{"compound": "a-HfO2 with OH coverage of 6.7 nm⁻²", "system": "surface Hf atom (bonded to 6 O, and to Cl of the adsorbate; 3.1 Å below the adsorbate-free surface's top heavy atom) beside intact adsorbed SnCl4, adsorbate coverage of 0.84 per nm²", "method": "r²SCAN ΔSCF on r²SCAN+rVV10 geometries", "remark": "its lab check passed, but had no case like this; one small patch, and a learned potential made the glass; its calibration, in a metal, may not carry over; less sure for a transition metal in a compound", "Hf 4f7/2 binding energy (referenced to the vacuum level of the adsorbate-free surface, calibrated to one measured line) [eV]": 21.10}